Ti2VSn2S10 [C2/m], 2D sheet, 1-layer; rVV10; formation energy -0.84 eV per atom